Calculated properties

crystal; symmetry; method; result
Nb10 Sn7; P-31m; HSE03; density of electronic states g(E) within roughly 0.4 eV on either side of the Fermi level 0.533 states/eV per atom
Pb3 Se4 Sn1; C2/m; r2SCAN+rVV10; V/N 31.0 Å³/atom